Simulation summary

With r2SCAN meta-GGA, we obtain for a boron-for-titanium substitution (B_Ti) in tetragonal perovskite barium metatitanate (remark: the perfect host is probably unstable at 0 K; this charge state isn't settled) a nearest-neighbour distance dNN of B (neighbour: O), charge +3 of 1.43 angstrom, an off-centre displacement of the B atom at charge +3 of 1.03 angstrom, a nearest-neighbour distance dNN of B (neighbour: O), charge +2 of 1.44 angstrom, an off-centre displacement of the B atom at charge +2 of 0.81 angstrom, a nearest-neighbour distance dNN of B (neighbour: O), charge -1 of 1.40 angstrom and an off-centre displacement of the B atom at charge -1 of 0.96 angstrom.

With HSE06 hybrid DFT, we obtain for a boron-for-oxygen substitution (B_O) in corundum-type gallium sesquioxide (remark: this charge state isn't settled) a nearest-neighbour distance dNN of B (neighbour: O), charge +5 of 1.44 angstrom, an off-centre displacement of the B atom at charge +5 of 2.31 angstrom, a nearest-neighbour distance dNN of B (neighbour: O), charge +3 of 1.38 angstrom, an off-centre displacement of the B atom at charge +3 of 2.87 angstrom, a nearest-neighbour distance dNN of B (neighbour: O), charge +1 of 1.50 angstrom and an off-centre displacement of the B atom at charge +1 of 2.47 angstrom.